First-principles data

1. Ta$_2$V$_3$W (R$\bar{3}$m), neutral antisite vanadium on the W sublattice, supercell size: 24 atoms, reference: pure elements: mBEEF (remark: doubtful: it includes the strain energy of another functional's geometry) formation enthalpy 0.40 eV